Computed values

Task: estimate the ωB97M-V//ωB97X-D3(BJ) result for the gas-phase reaction Ir(CO)⁺ → Ir + CO⁺ (remark: not checked against measurements).
Answer: dissociation energy at 0 K 8.29 eV

Q: What does ωB97M-V//ωB97X-D3(BJ) give for the gas-phase dissociation SnMeI3⁺ → SnMeI2⁺ + I (remark: not checked against measurements)?
A: The dissociation energy at 0 K is 0.80 eV.

Q: What does ωB97M-V//ωB97X-D3(BJ) give for anion dissociation (WF6⁻ → WF5⁻ + F, gas phase) (remark: not checked against measurements)?
A: The dissociation energy at 0 K is 5.77 eV.

Task: estimate the ωB97M-V//ωB97X-D3(BJ) result for the gas-phase dissociation HCNH⁺ → HNC + H⁺ (parent molecule: iminomethyl radical) (remark: not checked against measurements).
Answer: dissociation energy at 0 K 7.73 eV

Q: What does ωB97M-V//ωB97X-D3(BJ) give for the gas-phase dissociation IrCp(C2Me2)⁻ → Ir(C2Me2)⁻ + Cp (C2Me2: 2-butyne) (remark: not checked against measurements; a ground state's spin is unsure)?
A: The dissociation energy at 0 K is 4.34 eV.

Task: estimate the ωB97M-V//ωB97X-D3(BJ) result for the gas-phase dissociation Ge(OH)(Me-amd)⁺ → Ge(OH) + Me-amd⁺ (rearranged) (Me-amd: N,N'-dimethylacetamidinato) (remark: not checked against measurements).
Answer: dissociation energy at 0 K 4.27 eV

Task: estimate the ωB97M-V//ωB97X-D3(BJ) result for the gas-phase dissociation AlCl2(SMe)⁻ → AlCl2⁻ + SMe (remark: not checked against measurements).
Answer: dissociation energy at 0 K 2.35 eV

Q: What does ωB97M-V//ωB97X-D3(BJ) give for the gas-phase dissociation IrCp(CO)(py)⁺ → IrCp(CO)⁺ + pyridine (py: pyridine) (remark: not checked against measurements)?
A: The dissociation energy at 0 K is 2.84 eV.

Task: estimate the ωB97M-V//ωB97X-D3(BJ) result for the gas-phase dissociation Ru(PhEt)(cod)⁻ → Ru(cod)⁻ + PhEt (PhEt: ethylbenzene, cod: 1,5-cyclooctadiene) (remark: not checked against measurements; the ion is at best metastable; a dipole-bound anion wouldn't show in this basis).
Answer: dissociation energy at 0 K 2.17 eV

Q: What does ωB97M-V//ωB97X-D3(BJ) give for the W(CO)4(NH3)⁻ + CO dissociation channel of gas-phase W(CO)5(NH3)⁻ (remark: not checked against measurements)?
A: The dissociation energy at 0 K is 1.23 eV.

Q: What does ωB97M-V//ωB97X-D3(BJ) give for the Y(SH)2⁻ + SH dissociation channel of gas-phase Y(SH)3⁻ (remark: not checked against measurements)?
A: The dissociation energy at 0 K is 3.85 eV.

Task: estimate the ωB97M-V//ωB97X-D3(BJ) result for the gas-phase dissociation Si(nPr)(OMe)2⁺ → Si(OMe)2⁺ + nPr (remark: not checked against measurements).
Answer: dissociation energy at 0 K 4.38 eV

Q: What does ωB97M-V//ωB97X-D3(BJ) give for gas-phase elimination of atomic hydrogen from SnH3(NCO)⁺ yielding SnH2(NCO)⁺ (remark: not checked against measurements)?
A: The dissociation energy at 0 K is 0.82 eV.

Task: estimate the ωB97M-V//ωB97X-D3(BJ) result for the gas-phase dissociation AlPhCl⁻ → AlPh + Cl⁻ (remark: not checked against measurements).
Answer: dissociation energy at 0 K 1.77 eV

Q: What does ωB97M-V//ωB97X-D3(BJ) give for the gas-phase dissociation SnCl2(OMe)⁻ → SnCl(OMe)⁻ + Cl (remark: not checked against measurements)?
A: The dissociation energy at 0 K is 4.54 eV.

Q: What does ωB97M-V//ωB97X-D3(BJ) give for the Re(OH)3⁻ + OH dissociation channel of gas-phase Re(OH)4⁻ (remark: not checked against measurements; a ground state's spin is unsure)?
A: The dissociation energy at 0 K is 4.48 eV.

Q: What does ωB97M-V//ωB97X-D3(BJ) give for the gas-phase dissociation GaF3(C2H4)⁺ (in loosely held pieces) → GaF2(C2H4) + F⁺ (remark: not checked against measurements)?
A: The dissociation energy at 0 K is 12.25 eV.

Task: estimate the ωB97M-V//ωB97X-D3(BJ) result for the gas-phase reaction SF4Br⁻ → SF4 + Br⁻ (remark: not checked against measurements).
Answer: dissociation energy at 0 K 0.79 eV

Task: estimate the ωB97M-V//ωB97X-D3(BJ) result for the gas-phase dissociation TaCl(OEt)⁺ → TaCl⁺ + OEt (remark: not checked against measurements; a ground state's spin is unsure; a structure keeps a stray imaginary mode).
Answer: dissociation energy at 0 K 5.76 eV

Q: What does ωB97M-V//ωB97X-D3(BJ) give for the gas-phase dissociation Si(OEt)2⁻ → Si(OEt) + OEt⁻ (remark: not checked against measurements; more diffuse functions might bind the anion more; the ion is at best metastable)?
A: The dissociation energy at 0 K is 2.91 eV.

Task: estimate the ωB97M-V//ωB97X-D3(BJ) result for the gas-phase dissociation TiCpBr3⁻ → TiCpBr2⁻ + Br (remark: not checked against measurements; far from the other functionals).
Answer: dissociation energy at 0 K 3.50 eV

Task: estimate the ωB97M-V//ωB97X-D3(BJ) result for the gas-phase dissociation SH(OiPr)⁺ → SH + OiPr⁺ (rearranged) (remark: not checked against measurements; the ion is at best metastable).
Answer: dissociation energy at 0 K -0.31 eV

Q: What does ωB97M-V//ωB97X-D3(BJ) give for the gas-phase dissociation Mo(NtBu)2(NH2)2⁻ → Mo(NtBu)(NH2)2 + NtBu⁻ (remark: not checked against measurements; far from the other functionals; a ground state's spin is unsure)?
A: The dissociation energy at 0 K is 4.88 eV.

Q: What does ωB97M-V//ωB97X-D3(BJ) give for the gas-phase reaction SnBr2⁻ → SnBr + Br⁻ (remark: not checked against measurements)?
A: The dissociation energy at 0 K is 1.74 eV.